First-principles data

DFT (r2SCAN) gives orthorhombic BaCdCu2O4 (space group Cmmm, No. 65) (remark: doubtful: the cell and its end members may not have kept one structure) an alloy formation enthalpy from the Cmmm parent compounds BaCu3O4 and BaCd3O4 of 95.13 meV/atom.